Computed values

| compound | space group | system | functional | remark | result |
|---|---|---|---|---|---|
| K2SrSiO4 | I-42m | - | PBEsol+D3 | doubtful | hole effective mass m_h* harmonically averaged over directions 2.411 mₑ |
| CsRb2ReO4 | I-4 | +0.8% (001) biaxial strain | DFT-r2SCAN | - | unit-cell edge length a 6.592 Å; unit-cell parameter c 8.154 Å; ρ 5.193 g/cm3; mean NN distance 2.229 Å; min. Re–1NN distance 1.821 Å; maximum first-shell Re–neighbour separation r_max 1.821 Å |
| MoTi3CN | Amm2 | - | SOGGA | - | density of electronic states g(E) within roughly 0.2 eV on either side of the Fermi level 0.552 states/eV per atom |
| Ba2AuAs | Fm-3m | - | PBEsol+D3 | - | calculated direct band gap 0.704 eV |
| Zn4S3Te | P-4m2 | - | B1WC | - | calculated direct band gap 2.081 eV |
| TaW | Cmme | - | DFT-HSE06 | - | density of electronic states g(E) within roughly 0.2 eV on either side of the Fermi level 0.586 states/eV per atom; Fermi velocity averaged over the Fermi surface 6.479 10⁵ m/s |
| BaMg3 | Pmmm | - | DFT-PBEsol | - | formation energy from the elements 0.00 eV atom⁻¹ |
| Ca2Zn3Se5 | R3m | - | DFT-PBEsol | - | hole effective mass m_h* harmonically averaged over directions 0.399 mₑ |
| GaAl3N4 | R-3m | -1% (0001) biaxial strain | DFT-r2SCAN | - | strain component in the direction normal to (0001) 0.199 % |
| L12 NbRh3 | - | -2% (111) biaxial strain | PET-OMat-S (machine-learned potential) | - | frequency of the lowest Γ-point optical mode (negative values denote imaginary frequencies) 143.2 cm^-1 |
| Hg2SeTe | P3m1 | +1.5% uniaxial strain parallel to [1-100] | DFT-r2SCAN | - | E_strain 0.704 meV per atom; uniaxial stress σ (positive in tension) 0.511 GPa |
| NiSiO3 (nickel metasilicate) | R-3 | - | PBEsol+U | - | net magnetic moment μ 0.40 μB per atom |
| CdZn4Se4Te | R3m | at 0.5 GPa | r²SCANh+SOC | - | calculated band-gap energy 0.48 eV |
| CuBS2 | I-42d | +1.5% biaxial strain in the (100) plane | DFT-PBEsol | - | cell volume per atom 14.0 Å3/atom |
| Li2ZnGeTe2Se2 | P1 | - | DFT-r2SCAN | - | frequency of the lowest Γ-point optical mode (negative values denote imaginary frequencies) 54.73 cm^-1 |
| MgCu4Zn | F-43m | - | DFT-r2SCAN | - | formation energy from the elements -0.06 eV atom⁻¹ |